First-principles data

With r2SCAN+U, we obtain for MgO6Pb2Pu (#14) a Pb 6s orbital occupancy per atom of 1.8, a Pb 6s-band center vs. VBM (occupied states) of -5.75 eV, a Pb 6p orbital occupancy per atom of 0.9, a Pb 6p-band center vs. VBM (occupied states) of -3.33 eV, a Pu 6d orbital occupancy per atom of 1.7 and a Pu 6d-band center vs. VBM (occupied states) of -4.61 eV.

Calculations on Br6CaNpRb (#163) with r2SCAN+U yield a Rb 4p orbital occupancy per atom of 6.0, a Rb 4p-band center vs. VBM (occupied states) of -10.27 eV, a Np 6d orbital occupancy per atom of 1.7, a Np 5f orbital occupancy per atom of 4.2, a Np 5f-band center vs. VBM (occupied states) of -0.30 eV and a Br 4p orbital occupancy per atom of 5.5.

With r2SCAN, we obtain for Fe13La6Sn (#140) a La 5d orbital occupancy per atom of 2.4, a lanthanum 5d band centre (filled states only, Fermi level at zero) of -1.53 eV, a La 4f orbital occupancy per atom of 0.1, a lanthanum 4f band centre (filled states only, Fermi level at zero) of -1.15 eV, a Fe 3d orbital occupancy per atom of 6.7 and an iron 3d band centre (filled states only, Fermi level at zero) of -2.56 eV.

Calculations on Ca2Cu3Mg2 (#12) with r2SCAN yield a Cu 3d orbital occupancy per atom of 9.9 and a copper 3d band centre (filled states only, Fermi level at zero) of -3.11 eV.

With r2SCAN, we obtain for GdKO8S2 (#2) a S 3p orbital occupancy per atom of 1.2, a S 3p-band center vs. VBM (occupied states) of -6.13 eV, an O 2p orbital occupancy per atom of 4.9 and an O 2p-band center vs. VBM (occupied states) of -2.76 eV.

Calculations on CsF6Fe3O6Se2 (#164) with r2SCAN+U yield a Cs 5p orbital occupancy per atom of 6.0, a Cs 5p-band center vs. VBM (occupied states) of -5.34 eV, a Fe 3d orbital occupancy per atom of 5.6, a Fe 3d-band center vs. VBM (occupied states) of -5.83 eV, a Se 4p orbital occupancy per atom of 2.1 and a Se 4p-band center vs. VBM (occupied states) of -4.39 eV.

With r2SCAN, we obtain for Mg5Pd6Zr (#71) a Zr 4d orbital occupancy per atom of 3.0, a zirconium 4d band centre (filled states only, Fermi level at zero) of -3.02 eV, a Pd 4d orbital occupancy per atom of 9.5 and a palladium 4d band centre (filled states only, Fermi level at zero) of -3.42 eV.

With r2SCAN, we obtain for In2MoTi5 (#139) an In 5p orbital occupancy per atom of 2.6 and an indium 5p band centre (filled states only, Fermi level at zero) of -2.64 eV.